At the B2GP-PLYP-D3(BJ)//ωB97X-D3(BJ) level, the gas-phase dissociative electron attachment e⁻ + ZrCl3(NiPr2) → ZrCl2(NiPr2)⁻ + Cl (remark: not checked against measurements) shows a thermodynamic energy threshold E_thr at 0 K of 4.42 eV.
At the ωB97M-V//ωB97X-D3(BJ) level, the gas-phase dissociative ionization e⁻ + Cr(CO)5(PF3) → Cr(CO)4(PF3)⁺ + CO + 2 e⁻ (remark: not checked against measurements; far from the other functionals; the double hybrid and the other functionals disagree; a ground state's spin is unsure) shows a thermodynamic energy threshold E_thr at 0 K of 9.26 eV.
According to r2SCAN-D4//ωB97X-D3(BJ), the gas-phase ion-pair formation e⁻ + W(O)Et4 → WEt4⁺ (rearranged) + O⁻ + e⁻ (remark: not checked against measurements) has a thermodynamic energy threshold E_thr at 0 K of 11.11 eV.
According to B2GP-PLYP-D3(BJ)//ωB97X-D3(BJ), gas-phase DEA to AsH2(hmds) forming AsH2⁻ + hmds (hmds: bis(trimethylsilyl)amido) (remark: not checked against measurements) has a thermodynamic energy threshold E_thr at 0 K of 1.87 eV.
At the CCSD(T)//ωB97X-D3(BJ) level, the gas-phase ion-pair formation e⁻ + SeCl(NHtBu) → Se(NHtBu)⁺ + Cl⁻ + e⁻ (remark: not checked against measurements) shows a thermodynamic energy threshold E_thr at 0 K of 6.64 eV.
According to CCSD(T)//ωB97X-D3(BJ), the gas-phase ion-pair formation e⁻ + TiCl3(SMe) → TiCl3⁻ + SMe⁺ (rearranged) + e⁻ (remark: not checked against measurements; some of this molecule's thresholds have a large triples correction) has a thermodynamic energy threshold E_thr at 0 K of 8.79 eV.
According to CCSD(T)//ωB97X-D3(BJ), the gas-phase dissociative ionization e⁻ + SeCl(NiPr2) → Se(NiPr2) + Cl⁺ + 2 e⁻ (remark: not checked against measurements) has a thermodynamic energy threshold E_thr at 0 K of 15.39 eV.
According to PBE0-D3(BJ)//ωB97X-D3(BJ), the gas-phase dissociative ionization e⁻ + ScH(iPr)2 → Sc(iPr)2 + H⁺ + 2 e⁻ (remark: not checked against measurements) has a thermodynamic energy threshold E_thr at 0 K of 16.78 eV.
According to r2SCAN-D4//ωB97X-D3(BJ), the gas-phase dissociative ionization e⁻ + Pt(C2Me2)(CO)2 → Pt(C2Me2)(CO)⁺ + CO + 2 e⁻ (C2Me2: 2-butyne) (remark: not checked against measurements) has a thermodynamic energy threshold E_thr at 0 K of 9.78 eV.
At the PBE0-D3(BJ)//ωB97X-D3(BJ) level, the gas-phase dissociative ionization e⁻ + BMe3(PMe3) → BMe2(PMe3) + CH3⁺ + 2 e⁻ (remark: not checked against measurements) shows a thermodynamic energy threshold E_thr at 0 K of 13.47 eV.
According to PBE0-D3(BJ)//ωB97X-D3(BJ), the gas-phase dissociative ionization e⁻ + La(NH2)(NEtMe)2 → La(NH2)(NEtMe)⁺ + NEtMe + 2 e⁻ (remark: not checked against measurements) has a thermodynamic energy threshold E_thr at 0 K of 7.95 eV.
According to CCSD(T)//ωB97X-D3(BJ), F⁻ formation from gaseous WF4(NH2) by electron-induced ion-pair dissociation, leaving WF3(NH2)⁺ (remark: not checked against measurements) has a thermodynamic energy threshold E_thr at 0 K of 9.73 eV.
According to PBE0-D3(BJ)//ωB97X-D3(BJ), the gas-phase dissociative ionization e⁻ + La(NMe2)2(OH) → La(NMe2)(OH)⁺ + NMe2 + 2 e⁻ (remark: not checked against measurements) has a thermodynamic energy threshold E_thr at 0 K of 7.92 eV.
At the PBE0-D3(BJ)//ωB97X-D3(BJ) level, Fe(CO)3(PF3)⁻ formation from gaseous Fe(CO)4(PF3) by electron-induced dipolar dissociation with loss of CO⁺ (remark: not checked against measurements; the double hybrid and the other functionals disagree) shows a thermodynamic energy threshold E_thr at 0 K of 13.21 eV.
At the CCSD(T)//ωB97X-D3(BJ) level, the gas-phase dissociative electron attachment e⁻ + Ta(vinyl)Cl4 → Ta(vinyl)Cl3 + Cl⁻ (remark: not checked against measurements) shows a thermodynamic energy threshold E_thr at 0 K of 0.24 eV.
According to B2GP-PLYP-D3(BJ)//ωB97X-D3(BJ), the gas-phase ion-pair formation e⁻ + Cr(C6H6)(CO)2 → Cr(C6H6)(CO)⁻ + CO⁺ + e⁻ (remark: not checked against measurements; a ground state's spin is unsure; spin-contaminated) has a thermodynamic energy threshold E_thr at 0 K of 15.54 eV.
At the PBE0-D3(BJ)//ωB97X-D3(BJ) level, the gas-phase dissociative ionization e⁻ + Fe(C2Me2)(CO)4 → Fe(C2Me2)(CO)3 + CO⁺ + 2 e⁻ (C2Me2: 2-butyne) (remark: not checked against measurements) shows a thermodynamic energy threshold E_thr at 0 K of 14.74 eV.
At the B2GP-PLYP-D3(BJ)//ωB97X-D3(BJ) level, the gas-phase ion-pair formation e⁻ + Sb(OH)(OiPr)2 → Sb(OH)(OiPr)⁻ + OiPr⁺ (rearranged) + e⁻ (remark: not checked against measurements) shows a thermodynamic energy threshold E_thr at 0 K of 7.91 eV.
At the B2GP-PLYP-D3(BJ)//ωB97X-D3(BJ) level, the formation of [ScCl2]⁻ together with rearranged [NiPr2]⁺ by electron impact on ScCl2(NiPr2)(g) (remark: not checked against measurements) shows a thermodynamic energy threshold E_thr at 0 K of 7.24 eV.
At the B2GP-PLYP-D3(BJ)//ωB97X-D3(BJ) level, the gas-phase dissociative ionization e⁻ + BH(iPr)2 → BH(iPr)⁺ (rearranged) + iPr + 2 e⁻ (remark: not checked against measurements) shows a thermodynamic energy threshold E_thr at 0 K of 10.67 eV.
At the r2SCAN-D4//ωB97X-D3(BJ) level, the gas-phase dissociative ionization of the Fe(CO)3–tetrahydrofuran complex to Fe(CO)3⁺, free neutral THF and 2 electrons (thf: tetrahydrofuran) (remark: not checked against measurements) shows a thermodynamic energy threshold E_thr at 0 K of 8.97 eV.
According to PBE0-D3(BJ)//ωB97X-D3(BJ), the gas-phase dissociative ionization e⁻ + W(CO)4(NCMe) → W(CO)4 + MeCN⁺ + 2 e⁻ (NCMe: acetonitrile) (remark: not checked against measurements) has a thermodynamic energy threshold E_thr at 0 K of 13.47 eV.
At the r2SCAN-D4//ωB97X-D3(BJ) level, the gas-phase dissociative ionization e⁻ + Hf(NMe2)3(OEt) → Hf(NMe2)2(OEt) + NMe2⁺ (rearranged) + 2 e⁻ (remark: not checked against measurements) shows a thermodynamic energy threshold E_thr at 0 K of 9.81 eV.
At the r2SCAN-D4//ωB97X-D3(BJ) level, the gas-phase dissociative ionization e⁻ + W(vtms)(CO)4 → W(CO)4⁺ + SiMe3(vinyl) + 2 e⁻ (vtms: vinyltrimethylsilane) (remark: not checked against measurements) shows a thermodynamic energy threshold E_thr at 0 K of 10.41 eV.